{"formula": "Y2Si2Se7", "sg": "C2/m", "xc": "BEEF-vdW", "computed smallest direct gap [eV]": 0.999}
{"formula": "ordered Ga0.125Al0.875Sb", "sg": "P3m1", "xc": "PBEsol", "lowest optical phonon at the zone centre (negative if imaginary) [cm⁻¹]": 23.82, "mean lattice thermal conductivity at 300 K [W/(m K)]": 24.78, "lattice thermal conductivity across the c axis at 300 K [W/(m K)]": 26.80, "lattice thermal conductivity along the c axis at 300 K [W/(m K)]": 20.72, "mean lattice thermal conductivity at 300 K with a single isotope of each element [W/(m K)]": 25.17}
{"formula": "hexagonal magnesium diboride", "xc": "HSE03", "density of states within about 0.2 eV of the Fermi level [states/eV per atom]": 0.192, "mean Fermi velocity [10⁵ m/s]": 9.813}
{"formula": "Sn3Si4C3", "sg": "R3m", "case": "under biaxial strain of +3% in the (0001) plane", "xc": "r²SCAN", "remark": "doubtful: the k-mesh, or the interpolation on it, may be too coarse; without LO-TO splitting", "top optical phonon [cm⁻¹]": 830}